{"compound": "SnCaN2", "space_group": "Pna21", "method": "r2SCAN", "electron density of states mass [m_e]": 0.29, "effective density of conduction states at 300 K [per cm³]": 3.9e+18, "distance to the next conduction band [eV]": 2.28, "hole mass [m_e]": 1.8, "hole density of states mass [m_e]": 3.0, "effective density of valence states at 300 K [per cm³]": 1.3e+20}
{"compound": "PtRb5O2Se", "space_group": "P4/mmm", "method": "r²SCAN+rVV10", "electron density of states mass [m_e]": 14, "effective density of conduction states at 300 K [per cm³]": 1.3e+21, "distance to the next conduction band of its spin [eV]": 0.30, "hole mass [m_e]": 6.3, "hole density of states mass [m_e]": 7.2, "effective density of valence states at 300 K [per cm³]": 4.8e+20}
{"compound": "OsBiSr2O6", "space_group": "C2/m", "method": "r2SCAN", "electron density of states mass [m_e]": 0.67, "effective density of conduction states at 300 K [per cm³]": 1.4e+19, "distance to the next conduction band of its spin [eV]": 0.19, "hole mass [m_e]": 2.7, "hole density of states mass [m_e]": 2.8, "effective density of valence states at 300 K [per cm³]": 1.2e+20}
{"compound": "UPbSr2S6", "space_group": "R3", "method": "r²SCAN+rVV10", "electron density of states mass [m_e]": 37, "effective density of conduction states at 300 K [per cm³]": 5.7e+21, "distance to the next conduction band [eV]": 0.26, "hole mass [m_e]": 1.0, "hole density of states mass [m_e]": 0.97, "effective density of valence states at 300 K [per cm³]": 2.4e+19}
{"compound": "HgK2Rb2As2", "space_group": "R-3m", "method": "r²SCAN+rVV10", "electron density of states mass [m_e]": 0.28, "effective density of conduction states at 300 K [per cm³]": 3.6e+18, "distance to the next conduction band [eV]": 1.62, "hole mass [m_e]": 2.6, "hole density of states mass [m_e]": 5.4, "effective density of valence states at 300 K [per cm³]": 3.2e+20}
{"compound": "LaRuH5", "space_group": "Immm", "method": "r2SCAN", "electron density of states mass [m_e]": 2.6, "effective density of conduction states at 300 K [per cm³]": 1.1e+20, "distance to the next conduction band [eV]": 1.72, "hole mass [m_e]": 3.8, "hole density of states mass [m_e]": 4.2, "effective density of valence states at 300 K [per cm³]": 2.2e+20}
{"compound": "PdFr2Br6", "space_group": "Fm-3m", "method": "r²SCAN+rVV10", "electron density of states mass [m_e]": 1.3, "effective density of conduction states at 300 K [per cm³]": 3.5e+19, "distance to the next conduction band [eV]": 0.74, "hole mass [m_e]": 1.9, "hole density of states mass [m_e]": 7.2, "effective density of valence states at 300 K [per cm³]": 4.8e+20}
{"compound": "defect chalcopyrite In2ZnSe4", "method": "r²SCAN+rVV10", "electron density of states mass [m_e]": 0.15, "effective density of conduction states at 300 K [per cm³]": 1.4e+18, "distance to the next conduction band [eV]": 1.39, "hole mass [m_e]": 0.69, "hole density of states mass [m_e]": 1.7, "effective density of valence states at 300 K [per cm³]": 5.7e+19}
{"compound": "GaPO4", "space_group": "R-3", "method": "r2SCAN", "electron density of states mass [m_e]": 0.64, "effective density of conduction states at 300 K [per cm³]": 1.3e+19, "distance to the next conduction band [eV]": 1.38, "hole mass [m_e]": 50, "hole density of states mass [m_e]": 17, "effective density of valence states at 300 K [per cm³]": 1.8e+21}
{"compound": "ZnLi2S2", "space_group": "P3m1", "method": "r2SCAN", "electron density of states mass [m_e]": 0.25, "effective density of conduction states at 300 K [per cm³]": 3.1e+18, "distance to the next conduction band [eV]": 2.97, "hole mass [m_e]": 0.85, "hole density of states mass [m_e]": 1.3, "effective density of valence states at 300 K [per cm³]": 3.7e+19}
{"compound": "Cs2HPO3", "space_group": "Pnma", "method": "r2SCAN", "electron density of states mass [m_e]": 4.7, "effective density of conduction states at 300 K [per cm³]": 2.6e+20, "distance to the next conduction band [eV]": 0.00, "hole mass [m_e]": 12, "hole density of states mass [m_e]": 10, "effective density of valence states at 300 K [per cm³]": 8.2e+20}
{"compound": "TiLiO2", "space_group": "Fddd", "method": "r²SCAN+U", "electron density of states mass [m_e]": 0.98, "effective density of conduction states at 300 K [per cm³]": 2.4e+19, "distance to the next conduction band of its spin [eV]": 0.59, "hole mass [m_e]": 3.5, "hole density of states mass [m_e]": 10, "effective density of valence states at 300 K [per cm³]": 7.9e+20}
{"compound": "Na5Fe2C2O14P2", "space_group": "Pm", "method": "r²SCAN+U", "electron density of states mass [m_e]": 25, "effective density of conduction states at 300 K [per cm³]": 3.1e+21, "distance to the next conduction band of its spin [eV]": 0.05, "hole mass [m_e]": 16, "hole density of states mass [m_e]": 11, "effective density of valence states at 300 K [per cm³]": 8.5e+20}
{"compound": "Cu2Fe3VP6O24", "space_group": "P1", "method": "r²SCAN+U", "electron density of states mass [m_e]": 6.6, "effective density of conduction states at 300 K [per cm³]": 4.2e+20, "distance to the next conduction band of its spin [eV]": 0.28, "distance to the conduction bottom of the other spin [eV]": 0.33, "hole mass [m_e]": 12, "hole density of states mass [m_e]": 5.5}
{"compound": "BiY2Rb3Se6", "space_group": "C2/m", "method": "r²SCAN+rVV10", "electron density of states mass [m_e]": 1.4, "effective density of conduction states at 300 K [per cm³]": 4.2e+19, "distance to the next conduction band [eV]": 0.24, "hole mass [m_e]": 1.4, "hole density of states mass [m_e]": 5.7, "effective density of valence states at 300 K [per cm³]": 3.4e+20}
{"compound": "PbLiFrO3", "space_group": "P21/m", "method": "r2SCAN", "electron density of states mass [m_e]": 0.39, "effective density of conduction states at 300 K [per cm³]": 6.1e+18, "distance to the next conduction band [eV]": 1.43, "hole mass [m_e]": 3.6, "hole density of states mass [m_e]": 6.4, "effective density of valence states at 300 K [per cm³]": 4.1e+20}
{"compound": "cubic CsSnI3", "space_group": "Pm-3m", "method": "r²SCAN+rVV10", "electron density of states mass [m_e]": 0.67, "effective density of conduction states at 300 K [per cm³]": 1.4e+19, "distance to the next conduction band [eV]": 0.00, "hole mass [m_e]": 0.037, "hole density of states mass [m_e]": 0.031, "effective density of valence states at 300 K [per cm³]": 1.3e+17}
{"compound": "NpIn2RbI6", "space_group": "R3", "method": "r²SCAN+rVV10", "electron density of states mass [m_e]": 17, "effective density of conduction states at 300 K [per cm³]": 1.7e+21, "distance to the next conduction band of its spin [eV]": 0.05, "distance to the conduction bottom of the other spin [eV]": 0.78, "hole mass [m_e]": 0.94, "hole density of states mass [m_e]": 0.54}
{"compound": "PbBaGeS4", "space_group": "P21/m", "method": "r²SCAN+rVV10", "electron density of states mass [m_e]": 0.77, "effective density of conduction states at 300 K [per cm³]": 1.7e+19, "distance to the next conduction band [eV]": 0.24, "hole mass [m_e]": 1.7, "hole density of states mass [m_e]": 3.5, "effective density of valence states at 300 K [per cm³]": 1.6e+20}
{"compound": "Mn3B7O13I", "space_group": "F-43c", "method": "r²SCAN+U", "electron density of states mass [m_e]": 13, "effective density of conduction states at 300 K [per cm³]": 1.2e+21, "distance to the next conduction band of its spin [eV]": 0.00, "hole mass [m_e]": 21, "hole density of states mass [m_e]": 15, "effective density of valence states at 300 K [per cm³]": 1.5e+21}
{"compound": "FeCa2SbO6", "space_group": "I4/m", "method": "r²SCAN+U", "electron density of states mass [m_e]": 1.7, "effective density of conduction states at 300 K [per cm³]": 5.4e+19, "distance to the next conduction band of its spin [eV]": 0.20, "hole mass [m_e]": 1.7, "hole density of states mass [m_e]": 3.3, "effective density of valence states at 300 K [per cm³]": 1.5e+20}
{"compound": "CrIn2F8", "space_group": "C2/m", "method": "r²SCAN+U", "electron density of states mass [m_e]": 0.33, "effective density of conduction states at 300 K [per cm³]": 4.7e+18, "distance to the next conduction band of its spin [eV]": 1.87, "distance to the conduction bottom of the other spin [eV]": 0.17, "hole mass [m_e]": 3.6, "hole density of states mass [m_e]": 5.4}
{"compound": "Rb2Sc2PaS6", "space_group": "C2/m", "method": "r²SCAN+rVV10", "electron density of states mass [m_e]": 1.8, "effective density of conduction states at 300 K [per cm³]": 5.8e+19, "distance to the next conduction band of its spin [eV]": 0.12, "distance to the conduction bottom of the other spin [eV]": 0.09, "hole mass [m_e]": 30, "hole density of states mass [m_e]": 9.0}
{"compound": "C18H12CrN3O2", "space_group": "P-1", "method": "r²SCAN+rVV10", "electron density of states mass [m_e]": 5.6, "effective density of conduction states at 300 K [per cm³]": 3.3e+20, "distance to the next conduction band of its spin [eV]": 0.02, "distance to the conduction bottom of the other spin [eV]": 0.04, "hole mass [m_e]": 2.9, "hole density of states mass [m_e]": 3.7}